Simulation summary

With harmonic transition-state theory on RPBE//rev-vdW-DF2, we obtain for the formation of MoBr* and NH* from Mo(NH)Br* on the Mo/N-terminated (001) facet of β-phase Mo2N (remark: the surface itself rearranges; a much lower path may exist) a log₁₀ of the forward rate constant kf (s⁻¹) at 200 °C of -1.0, a log₁₀ of the forward rate constant kf (s⁻¹) at 300 °C of 1.4, a log₁₀ of the forward rate constant kf (s⁻¹) at 400 °C of 3.1 and a log10 of the reverse rate constant in s⁻¹ at 300 °C, per site at unit coverages of 5.2.
Calculations on Zr3O [R32] (r2SCAN structure) with PBEsol + Boltzmann transport with a constant relaxation time (remark: the same calculation in r2SCAN missed its lab check on Hall coefficients for a constant mean free path; so anisotropic that a polycrystal's value can lie far from the mean) yield an ordinary RH (B ∥ a, B → 0, 295 K) of -4.18 ×10⁻¹⁰ m³/C, an ordinary Hall coefficient R0 in the low-field limit (T = 295 K, H ∥ c, negative for electrons) of 9.50 ×10⁻¹⁰ m³/C and an ordinary ⟨RH⟩ (295 K, B → 0, orientation average) of 0.376 ×10⁻¹⁰ m³/C.
Calculations on amorphous Al2O3 with 2.7 HCl nm⁻² adsorbed on the clean surface (surface area of 1.11 nm² per cell) with r2SCAN+rVV10 (remark: a rebuilt layer, which a real surface needn't reach; from a provisional projection; one patch of a glass that a learned potential made) yield a ⟨ICOHP⟩ of intact O–Al back bonds, before modification, surface O sites taking up 1 added H of -7.50 eV and an avg. ICOHP (O–Al back bonds, intact), after modification, surface O bound to 1 added H of -5.46 eV.
Calculations on the reaction SiMe3(NMe2) → SiMe3* + NMe2* (opening one of the surface's Si-O bonds; SiMe3(NMe2) = (dimethylamino)trimethylsilane) on (101) surface of α-cristobalite SiO2 at a coverage of 4.9 OCH3 nm⁻² (1.63 nm² surface unit cell, gas-phase pressure of 10 Pa) with transition-state theory on ωB97M-V//r2SCAN+rVV10 (remark: r2SCAN+rVV10 missed its lab check on sticking probabilities; a lower path may exist; a lower, reacted state exists; the product can fall back, so it assumes a further step that takes 1 s; with estimated vibrations) yield a common logarithm of the net per-site reaction rate in s⁻¹ at 150 °C, competition from other reactions ignored of -38.4, a common logarithm of the net per-site reaction rate in s⁻¹ at 250 °C, competition from other reactions ignored of -34.5, a common logarithm of the net per-site reaction rate in s⁻¹ at 350 °C, competition from other reactions ignored of -31.8 and a common logarithm of the net per-site reaction rate in s⁻¹ at 450 °C, competition from other reactions ignored of -29.8.
Calculations on gaseous CH2SiMe3⁻ (singlet, anion of: trimethylsilylmethyl radical) with ωB97X-D3(BJ) yield a sum of Hirshfeld atomic charges in the CH2 group of -0.61 e, a Hirshfeld charge q(Si) of 0.25 e, a minimum Hirshfeld charge on a single CH3 group of -0.23 e and a highest sum of Hirshfeld atomic charges within one CH3 group of -0.20 e.
Calculations on a gallium vacancy (VGa) in β-Ga2O3 (charge +2, spin 3/2, on the Ga site with 4 O at a mean 1.84 Å, about C1 symmetry, nucleus: O with 1 O at 1.31 Å, 6.47 Å from the atom with the most spin) with HSE06 (remark: a lower, rearranged state exists; the state is in doubt; the ground state is unsure) yield a spin-up minus spin-down p occupation in the atom's PAW sphere of 0.522 electrons.
With r2SCAN, we obtain for a vacancy (VSi) in Si (spin-polarized, total moment 1 μB at charge state -1 and 0 μB at charge state -2) (remark: the spin is unsure; this method missed its lab check) a double acceptor level (2-/1-) above Ev of 0.72 eV and a double acceptor level (2-/1-) below Ec of 0.05 eV.
With DD-r2SCAN, we obtain for a complex of carbon replacing oxygen and fluorine replacing oxygen (CO–FO) in ordered Hf0.5Zr0.5O2 [Pc] (chemically ordered alloy, most stable configuration at every charge state) (remark: not checked against measurements) a relaxation volume ΔV_rel of the -2 charge state, Fermi energy at the valence band edge of 10.6 Å^3 and a relaxation volume at charge -2, Fermi level at the bottom of the conduction band of 6.3 Å^3.
With B3LYP-D4/C-PCM, we obtain for TS1 for Si–N bond cleavage in Si(CH3)(OH)2-NHSiH3 (SiCN cluster model) by aqueous OH⁻ (3 further explicit waters, etchant at 1 mol/L, associative path; at this point: Si-O forms) a d(Si–N) for the bond to the leaving group of 1.744 Å, a magnitude of the unstable-mode frequency of 149 cm^-1, an interatomic distance r(Si-O) for the developing bond of 2.447 Å and a forming bond–leaving group bond angle of 80 deg.
Calculations on a complex of titanium replacing silicon and oxygen in an interstitial position (Ti_Si–O_i) in 4H-CSi [P63mc] (4H polytype, charge 0, Cs symmetry, local vibrational mode: the highest of 2, an asymmetric C-O-Si stretch) with r2SCAN (remark: the structure may be metastable in r2SCAN) yield a harmonic wavenumber shift Δν on substituting ¹⁸O for ¹⁶O at the defect's oxygen site of -38.0 cm^-1 and an isotopic shift Δω in the harmonic approximation (¹³C relative to ¹²C at a site 1.40 Å from the O of the defect) of -17.4 cm^-1.
Calculations on a complex of yttrium replacing hafnium and an oxygen vacancy (YHf–VO) in monoclinic HfO2 (charge 0, spin 1/2, on the O site with 3 Hf at a mean 2.08 Å, about C1 symmetry, nucleus: O with 2 Hf at 2.02 to 2.04 Å and 1 Y at 2.23 Å, 3.68 Å from the atom with the most spin) with HSE06 yield a spin-up minus spin-down p occupation in the atom's PAW sphere of 0.008 electrons.
Calculations on SiI3CH3 adsorbed on the Si-terminated (10-11) surface of hexagonal MoSi2 with detailed balance with unit sticking on optB88-vdW//rev-vdW-DF2 (remark: the same calculation in rev-vdW-DF2 missed its lab check on binding energies) yield a log10 k_des(200 °C) in s⁻¹ of 9.2, a log10 k_des(300 °C) in s⁻¹ of 10.6 and a log10 k_des(400 °C) in s⁻¹ of 11.5.
With optB88-vdW//rev-vdW-DF2, we obtain for CHC(O)NC adsorbed on the Ru (10-15) facet (remark: the same calculation in rev-vdW-DF2 missed its lab check) a ΔEf [CH4(g)/NH3(g)/H2O(g)/H2(g) reference] of 3.88 eV.
Calculations on an O atom (bonded to 2 In, 1 Ga and 1 Zn; 2.59 Å from the defect) at an O vacancy holding one H (charge -1; as H on metal; the missing O was bonded to 3 In and 1 Ga; nearest metals Ga at 1.7 Å, In at 2.4 Å, In at 2.6 Å, In at 2.9 Å and In at 3.4 Å) in non-crystalline In–Ga–Zn oxide with [In]:[Ga]:[Zn] = 3:1:1 with LAK on r2SCAN geometries (remark: such values missed their lab check; a learned potential made the glass; it may ionize in a larger cell; metals trap two of the electrons, and in HSE06 such forms are almost never as stable as charge +1; includes a lasting rearrangement of the glass) yield a ¹⁷O quadrupolar coupling constant C_Q of 1.97 MHz.
With r2SCAN+rVV10, we obtain for titanium interstitial embedded in the layer of an unsupported 2H-WS2 monolayer (remark: the same atoms are lower as another defect; not checked against measurements) a formation energy of the neutral defect relative to hcp Ti of 4.23 eV.
With LC-ωPBE-D3(BJ)/SMD//B3LYP-D4 with no outer waters, we obtain for the aqueous equilibrium [VO2(OH)2]⁻ + C2H2O4 ⇌ [VO2(C2O4)(H2O)]⁻ + H2O (ligand, in any protonation state: oxalate) (remark: not checked against measurements, and ωB97M-V/SMD's mean absolute error on binding constants is 8.1 log units) a log K value for the reaction at 25 °C of 8.0.
With transition-state theory on CCSD(T)//PBE0-D3(BJ) with Lindemann falloff, we obtain for the gas-phase reaction CF2CCHC(CF2)OH → CF2CCCCF2 + H2O (remark: the same calculation in ωB97M-V missed its lab check on main-group rates) a log₁₀ of the unimolecular rate constant k_uni (s⁻¹) at 300 °C in 100 Pa of N2 of -17.8.
With rev-vdW-DF2, we obtain for a single C_Sc defect 2.6 Å beneath the Sc-terminated ScSi(010) surface (axes c < a < b, C relaxes off the site) (remark: this method missed its lab check on pure metals; run without spin, though it may be magnetic; metastable, as the impurity lies lower away from the site; reference state: run without spin, though it may be magnetic; reference state: metastable, as the impurity lies lower away from the site) an energy change on moving the impurity to this site from an equivalent site 4.8 Å below the surface of -0.33 eV.
Calculations on layered hexagonal ZnO, held flat (epitaxially strained to the (0001) plane of the wurtzite phase at -1% biaxial strain) with HSE06 on r2SCAN+rVV10 geometries (remark: this method missed its lab check) yield a calculated electronic band gap of 2.86 eV.
With r2SCAN, we obtain for interstitial H in amorphous In-Ga-Zn oxide (In:Ga:Zn = 1:1:2) (charge -1, as a hydroxyl whose O is bonded to Ga at 1.88 Å, Zn at 2.13 Å, In at 2.45 Å, with the next O 1.71 Å from H) (remark: a learned potential made the glass; this method's wavenumbers just missed their lab check) a harmonic wavenumber of the O–H stretching mode of 3116 cm^-1, an O–H bond length of 0.995 Å and a Bader charge on H of 0.63 e.
Calculations on an In atom (bonded to 4 O and 1 H; to 5 O without the defect; 1.86 Å from the defect) at an O vacancy holding one H (charge +1; as H on metal; the missing O was bonded to 1 In and 2 Ga; nearest metals Ga at 2.1 Å, In at 2.3 Å, Ga at 2.7 Å, Ga at 3.3 Å and In at 3.5 Å) in amorphous In-Ga mixed oxide with a molar In-to-Ga ratio of 3:1 with LAK on r2SCAN geometries (remark: such values missed their lab check, which had only other elements; a learned potential made the glass) yield a ¹¹⁵In C_Q of -241 MHz.
With ωB97M-V/C-PCM//B3LYP-D4 with no outer waters, we obtain for the aqueous equilibrium [Fe(C2O4)2(H2O)2]⁻ + C2O4²⁻ ⇌ [Fe(C2O4)3]³⁻ + 2 H2O (ligand, in any protonation state: oxalate) (remark: the same calculation in ωB97M-V/SMD missed its lab check) a log10 K_assoc at T = 25 °C of 20.4.
Calculations on the reaction NH2* → NH* + H* (decomposition of an adsorbed fragment; the group's H moves to a surface N atom that is three or more bonds from its site, and its N atom bonds to a surface Al atom that is two bonds from its site) at two bonded surface atoms (Al-NH2 and N-H) on otherwise adsorbate-free AlN(10-10) surface (A = 1.23 nm² per surface cell) with ωB97M-V//r2SCAN+rVV10 (remark: r2SCAN+rVV10 missed its lab check on barriers) yield a forward barrier from an intermediate state of 1.71 eV and an energy barrier of the reverse step of 0.99 eV.
With B3LYP-D4/C-PCM, we obtain for the third transition state in the aqueous cleavage of the Si-Si bond of SiF2-Si on an edge of a ten-atom cage cut from silicon and capped with H, as on a (100) face (a cluster model of silicon) by HF2⁻ (3 further explicit waters, etchant at 1 mol/L, associative path; at this point: H transfer) a Si–Si(leaving group) distance of 3.880 Å and a magnitude of the unstable-mode frequency of 956 cm^-1.